{"compound": "reactant complex of the gas-phase reaction CH3C(O)OH + SiH(NH2)3 → H2 + Si(NH2)3(OC(O)(CH3))", "system": "singlet; second reactant: a molecular model of a hydride on nitride; surface modeled: silicon nitride", "method": "ωB97X-D3(BJ)", "entropy change from the isolated reactants at 298 K and 1 bar [J/(mol K)]": -156.7, "length of the extra hydrogen-nitrogen bond connecting the two reaction partners [Å]": 1.78, "Mayer bond order of the additional H–N bond between the two reactants": 0.14, "Hirshfeld fragment charge (first reactant) [e]": -0.08}